First-principles data

We ran DFT-PBEsol on H2CdSnO4 in Pm (remark: doubtful) and found that its hole eff. mass (directional harmonic avg.) is 1.986 m₀.
We ran PBE+D3(BJ) on Sn3GeSi2N8 in Pm (remark: doubtful) and found that its hole eff. mass (directional harmonic avg.) is 2.007 m₀.